Computed values

We ran HSE06 on InY4N3 (P63/mmc, #194) and found that its theoretical band-gap energy is 0.00 eV.